Calculated properties

Q: What does rev-vdW-DF2 give for CH<sub>3</sub>OH* dissociation into CH<sub>3</sub>* and OH* on Mo(110) with 12.5 preadsorbed CO per nm² (slab cell with a surface area of 1.12 nm²) (remark: this method missed its lab check on clean surfaces' barriers)?
A: The E<sub>TS</sub> − E<sub>IS</sub>, with the adsorbed reactant as initial state is 1.27 eV, the reverse reaction barrier with respect to separately adsorbed products is 1.99 eV, the apparent activation energy relative to the gas-phase reactant is 0.77 eV and the transition-state destabilization relative to the clean surface, both energies referenced to the gas (positive = less stable) is 0.59 eV.

Task: estimate the harmonic transition-state theory on rev-vdW-DF2 result for the reaction N2H4* → 2 NH2* on Ru(0001) precovered with 2.9 tmm per nm² (1.02 nm² cell, tmm: trimethylenemethane) (remark: this method missed its lab check on clean surfaces' barriers; any barrier to entering the layer is left out).
Answer: log10(s<sub>r</sub>) at 300 °C, with s<sub>r</sub> the reactive sticking coefficient without blocking by the layer -2.2

Q: What does ωB97X-D3(BJ) give for an intermediate in the gas-phase ligand-exchange reaction PtCl2(CO)2 + GeH4 → PtHCl(CO)2 + GeH3Cl (singlet, whose only reacting bonds are the old Pt-Cl and the new Pt-H)?
A: The Pt-Cl internuclear distance for the bond broken in going from reactants to products is 2.31 angstrom, the MBO of the Pt–Cl bond that breaks in the reaction is 0.72, the Ge-H internuclear distance for the bond broken in going from reactants to products is 2.81 angstrom, the MBO of the Ge–H bond that breaks in the reaction is 0.05, the distance between the Pt and H atoms that become bonded in the reaction is 1.56 angstrom and the Pt–H Mayer BO (bond made in the reaction) is 0.78.

Task: estimate the HSE06-D3(BJ)//r2SCAN+rVV10 result for the ligand transfer F* + TiCl4 → Cl* + TiFCl3, which hands Cl to a top Zr atom (originally bonded to 5 F and 3 O; already with 1 Cl in place of as many F) on F-terminated m-ZrO<sub>2</sub>(-111) (18.0 F nm⁻²) (1.33 nm² slab cell) (remark: not checked against measurements; the ligand ends on another atom; the starting surface has a lower form; the surface is metastable, as it has a lower form).
Answer: net reaction energy including product desorption, relative to the separated reactants -0.03 eV and energy to desorb the gaseous product 0.37 eV